First-principles data

According to DFT-PBEsol, the (110) surface of TiNbSi4 (space group F222) (8.3 Å film) has a γ_surf of 2.66 J m⁻².
According to DFT (LDA), Sc₆SiSe₅(010) (space group C2/m) (17.2 Å thin film) (remark: doubtful: it includes the strain energy of another functional's geometry) has a γ_surf of 1.07 J m⁻².
According to DFT (LDA), the (110) facet of yttrium copper phosphide (YCuP) (space group I4₁md) (4.1 Å thin film) (remark: doubtful: it includes the strain energy of another functional's geometry) has a γ_surf of 1.62 J m⁻².
At the hybrid DFT (HSE06) level, the (100) surface of SrAl2Te4 (space group P4/nbm) (12.3 Å film) shows a γ_surf of 0.17 J m⁻².
According to HSE12s, intermetallic VRh₃(311) (space group Pm-3m) (5.7 Å thin film) (remark: doubtful: it includes the strain energy of another functional's geometry) has a γ_surf of 2.80 J m⁻².
At the DFT (r2SCAN) level, the (010) facet of yttrium tin telluride (Y₄SnTe₄) (space group C2/m) (4.3 Å thin film) shows a γ_surf of 0.67 J m⁻².
At the DFT (LDA) level, the (10-10) surface of PdNi5 (space group P-62m) (11.3 Å film) (remark: doubtful: it includes the strain energy of another functional's geometry) shows a γ_surf of 3.06 J m⁻².
At the hybrid DFT (HSE06) level, AgAsO₃(10-11) (space group R-3) (12.4 Å thin film) (remark: doubtful: it includes the strain energy of another functional's geometry) shows a γ_surf of 0.41 J m⁻².
According to DFT-PBEsol, the (110) surface of YScRuAg (space group P4mm) (7.0 Å film) has a γ_surf of 1.41 J m⁻².
At the MACE-MPA-0 (machine-learned potential) level, intermetallic TaNbNi(100) (space group Fddd) (7.5 Å thin film) shows a γ_surf of 2.17 J m⁻².
At the BEEF-vdW level, the (110) facet of lanthanum rhodium germanide (LaRhGe) (space group I4₁md) (7.6 Å thin film) (remark: doubtful: it includes the strain energy of another functional's geometry) shows a γ_surf of 1.09 J m⁻².
At the r2SCAN+SOC level, intermetallic Nb₅V(110) (space group C2/m) (6.1 Å thin film) (remark: doubtful: it includes the strain energy of another functional's geometry) shows a γ_surf of 2.53 J m⁻².
At the DFT-PBEsol level, the (100) facet of yttrium molybdenum oxide (YMoO₃) (space group Pnma) (5.9 Å thin film) (remark: not the ground state; doubtful: the cells may be in different spin or electronic states, so their differences needn't come from the stated change) shows a γ_surf of 1.13 J m⁻².
At the DFT-PBEsol level, intermetallic NbRhNi(100) (space group Amm2) (9.6 Å thin film) shows a γ_surf of 2.64 J m⁻².
According to hybrid DFT (HSE06), intermetallic ZnIr₂Sn₂(0001) (space group P-3m1) (11.0 Å thin film) (remark: doubtful: it includes the strain energy of another functional's geometry) has a γ_surf of 0.82 J m⁻².
According to hybrid DFT (HSE06), CsRbHOCl(010) (space group Cm) (8.6 Å thin film) has a γ_surf of 0.19 J m⁻².
According to HSEsol, intermetallic FePdNi₄(100) (space group C2/m) (11.3 Å thin film) (remark: doubtful: it includes the strain energy of another functional's geometry) has a γ_surf of 2.09 J m⁻².
At the r2SCAN+rVV10 level, the (10-11) surface of ZrGe2O6 (space group P-31m) (12.4 Å film) shows a γ_surf of 1.48 J m⁻².
At the HISS level, intermetallic Au₅Ag₂Cu(100) (space group I4/mmm) (10.0 Å thin film) (remark: doubtful: it includes the strain energy of another functional's geometry) shows a γ_surf of 1.03 J m⁻².
According to vdW-DF-cx, intermetallic Mn₂Fe(001) (space group C2/c) (9.8 Å thin film) (remark: doubtful: it includes the strain energy of another functional's geometry) has a γ_surf of 3.55 J m⁻².
At the r2SCAN+rVV10 level, the (100) facet of lanthanum nickel silver silicide (LaNiAgSi₂) (space group P4/nmm) (8.3 Å thin film) shows a γ_surf of 1.67 J m⁻².
According to PET-OMat-S (machine-learned potential), the (100) surface of CaPtAl (space group Pnma) (10.6 Å film) has a γ_surf of 1.10 J m⁻².
At the BEEF-vdW level, intermetallic Mg₃Y₄Bi(11-20) (space group R-3m) (10.6 Å thin film) (remark: doubtful: it includes the strain energy of another functional's geometry) shows a γ_surf of 0.91 J m⁻².
According to PET-MAD-S 1.6 (machine-learned potential), Bi₃Sb₂Te₂(100) (space group C2/m) (21.6 Å thin film) has a γ_surf of 0.13 J m⁻².
At the SevenNet-0 (machine-learned potential) level, the (11-20) surface of ZnNbF6 (space group P312) (12.5 Å film) shows a γ_surf of 0.67 J m⁻².
According to WC, the (11-20) facet of titanium iridium germanide (TiIrGe) (space group P-6m2) (10.6 Å thin film) (remark: doubtful: it includes the strain energy of another functional's geometry) has a γ_surf of 2.19 J m⁻².
According to PET-OMAD-S (machine-learned potential), RuPd₅GeSi₂(110) (space group Amm2) (6.9 Å thin film) has a γ_surf of 1.74 J m⁻².
At the DFT-PBEsol level, intermetallic Ni₆Zn₈Ga(0001) (space group R-3) (9.7 Å thin film) shows a γ_surf of 1.47 J m⁻².
At the AM05 level, intermetallic MnCo(10-10) (space group P-3m1) (6.3 Å thin film) (remark: doubtful: it includes the strain energy of another functional's geometry) shows a γ_surf of 3.45 J m⁻².
At the HSEsol level, ordered W₀.₂Mo₀.₈Ge₂(001) (space group Fmmm) (11.7 Å thin film) (remark: doubtful: it includes the strain energy of another functional's geometry) shows a γ_surf of 2.23 J m⁻².
According to DFT-PBEsol, intermetallic MoPt(110) (space group Pmma) (7.0 Å thin film) has a γ_surf of 3.11 J m⁻².
At the DFT-PBEsol level, the (100) surface of HfCo2Al5 (space group I4/mmm) (7.9 Å film) shows a γ_surf of 2.21 J m⁻².